First-principles data

r2SCAN run on N on O's site near the interface of SiO2 on Si(001), a-SiO2 side, 1.3 Å from interface 2, site with 2 Si nearest neighbors (remark: one site in one model; includes a wider rearrangement of the stack; the same calculation in HSE06 missed its lab check) finished: effective correlation energy U (negative for negative-U behavior), charge state 0 = -0.71 eV
r2SCAN run on amorphous multicomponent oxide with In, Ga and Zn cations in a mole ratio of 2:3:1, Ga atom (bonded to 4 O; 3.10 Å from the defect) at interstitial H (charge +1; as a hydroxyl; nearest metals In at 2.5 Å, In at 2.6 Å, In at 2.8 Å, In at 2.9 Å and Ga at 3.1 Å) (remark: not checked against measurements; a learned potential made the glass; without the cell's charged background, about 0.2 eV higher per unit of positive charge; with the core hole its sign may differ) finished: Ga 1s XPS binding energy shift (initial-state approximation) referenced to the mean of all Ga sites in the defect-free film = -0.48 eV, initial-state Ga 1s core-level binding energy shift relative to the same atom in the defect-free structure = 0.06 eV
PBE0-D3(BJ)//ωB97X-D3(BJ) run on product complex for the gas-phase protonolysis reaction Ta(CH3O)5 + HCl → Ta(CH3O)4Cl + CH3OH, 2S+1 = 1 (remark: not checked against measurements) finished: ΔH(298 K) relative to separated reactants = -98.8 kJ mol⁻¹
r2SCAN on HSE06 geometries run on Si-I, Se–Sn defect pair (Se_Si–Sn_Si), charge +1, spin 1/2, about C3v symmetry, nucleus: Si with 4 Si at 2.35 to 2.36 Å, 3.87 Å from the atom with the most spin, mean of 3 alike (remark: probably depends on the cell's size) finished: atomic spin population (Voronoi partitioning) = 0.008 electrons